* Cu2CdSnTe4 [Pmm2]: PET-MAD-S 1.6 (machine-learned potential) B0 46 GPa
* Ba8Cu3Au3Zn2 [P1]: PET-OMat-S (machine-learned potential) B0 22 GPa
* FrAg2CuSe2 [C2/m]: GAM B0 12 GPa
* Zr2NbRh2 [Immm]: GGA-PBEsol B0 173 GPa
* VCu3 [Pm-3m]: MACE-MPA-0 (machine-learned potential) B0 124 GPa
* ScB3N4 [P-43m]: r²SCAN B0 272 GPa
* Ca3MgO [Pm-3m]: HSEsol+SOC B0 45 GPa
* Y4PdAu2Zn [R-3m]: GGA-PBEsol B0 90 GPa
* BaPb3O4 [P-62c]: GGA-PBEsol B0 33 GPa
* TiFe5B2 [Immm]: PET-OMat-S (machine-learned potential) B0 181 GPa
* HfFe2Ge [Fm-3m]: DFT-LDA B0 236 GPa
* LaIrH6 [R-3m]: r²SCAN B0 74 GPa
* Sr2CoO3H [Immm]: GGA-PBEsol B0 126 GPa
* TmAgSe2 [P-421m]: MACE-MPA-0 (machine-learned potential) B0 49 GPa
* Ti3In [P4/mmm]: HISS (remark: doubtful: the cell is unstable against strain in DFT) B0 127 GPa
* VCuSn2 [P4/mmm]: GGA-PBEsol (remark: not the ground state; doubtful) B0 109 GPa
* SiTe [Cmc21], started as P21: r²SCAN+rVV10 B0 28 GPa
* BaSrAgBi [F-43m]: DFT-LDA B0 38 GPa
* SiF4 [I-43m]: DFT-LDA B0 17 GPa
* Lu2In2SeS5 [Cm]: PET-OMat-S+D3(BJ) (machine-learned potential) B0 39 GPa
* ZrPd7 [Fm-3m], at 3 GPa: r²SCAN B0 200 GPa
* Mg2Y3Sn [P-3m1]: GGA-PBEsol B0 54 GPa
* AgCu2AsSe4 [I-42m]: SevenNet-l3i5 (machine-learned potential) B0 52 GPa
* BiAlCl6 [R-3]: vdW-DF-cx B0 37 GPa
* Nb3Ru4Ti [I4/mmm]: PET-OMat-S (machine-learned potential) B0 220 GPa
* Li2PdAl [F-43m]: GGA-PBEsol B0 75 GPa
* K2HgSnS4 [C2]: MACE-MPA-0 (machine-learned potential) B0 19 GPa
* Rh2Ga2Sn [P-3m1]: r²SCAN B0 142 GPa
* Sb4SeS2 [R-3m]: rVV10 B0 40 GPa
* Ag2AlGaSe4 [I-4]: GGA-PBEsol B0 61 GPa
* Zn3CdHg2S6 [P1]: HSE B0 66 GPa
* Ce2ZnNiN [P4/mmm]: HSE B0 109 GPa